Simulation summary

crystal; space group; case; functional; remark; result; lab value
Ti5Zn3; Cmmm, no. 65; on the lattice of Ti5Al3; TM; -; average DOS within approximately ±0.2 eV of the Fermi level 1.207 states/eV per atom; -
YMnCuAs2; I-4m2, no. 119; -; MS1; not the ground state; "average DOS within approximately ±0.2 eV of the Fermi level 0.540 states/eV per atom; spin polarization near E_F -36.59 %; largest atomic spin magnetic moment 3.415 Bohr magnetons"; -
Heusler MnCo2Ge; -; +2% biaxial strain in the (111) plane; PBEsol; -; "average DOS within approximately ±0.2 eV of the Fermi level 0.333 states/eV per atom; average v_F 4.900 10⁵ m/s; spin polarization near E_F 95.92 %; largest atomic spin magnetic moment 3.010 Bohr magnetons; energy difference ΔE with respect to the unstrained lattice 12.52 meV/atom; average in-plane normal stress (+ tensile, − compressive) 8.558 GPa"; unstrained MnCo2Ge (L21, Fm-3m): ordered moment = 3.6 μB (for Mn)
V2TiZr2N5; R3m, no. 160; +1.5% uniaxial strain along [0001], other dimensions held; r2SCAN; -; "average DOS within approximately ±0.2 eV of the Fermi level 0.514 states/eV per atom; energy difference ΔE with respect to the unstrained lattice 3.063 meV/atom; tension-positive uniaxial stress 6.646 GPa"; -
Y2FeAu; P4/mmm, no. 123; -1.5% biaxial strain in the (001) plane; HSE06; doubtful; "average DOS within approximately ±0.2 eV of the Fermi level 0.510 states/eV per atom; largest atomic spin magnetic moment 2.653 Bohr magnetons"; -
Zr6NiGe2; P-62m, no. 189; -; GAM; -; average DOS within approximately ±0.2 eV of the Fermi level 0.901 states/eV per atom; -
Y2SbO2; I4/mmm, no. 139; -; BEEF-vdW; -; average DOS within approximately ±0.2 eV of the Fermi level 0.139 states/eV per atom; -
Mg3RuPd2InGa2; Amm2, no. 38; -; rev-vdW-DF2; -; average DOS within approximately ±0.2 eV of the Fermi level 0.362 states/eV per atom; -
Ni2CuIn2; P3m1, no. 156; -; LDA; -; average DOS within approximately ±0.2 eV of the Fermi level 0.564 states/eV per atom; -
MgPd4Au4; I4/mmm; -; AM05; -; average DOS within approximately ±0.2 eV of the Fermi level 0.411 states/eV per atom; -
Ta2WGe2; P4/mbm, no. 127; +1.5% biaxial strain in the (001) plane; PBEsol; -; "average DOS within approximately ±0.2 eV of the Fermi level 0.579 states/eV per atom; energy difference ΔE with respect to the unstrained lattice 7.042 meV/atom; average in-plane normal stress (+ tensile, − compressive) 4.521 GPa"; -
Yb2AgAuIn4; Amm2; -3% uniaxial strain along [010]; HSE06; doubtful; average DOS within approximately ±0.2 eV of the Fermi level 0.269 states/eV per atom; -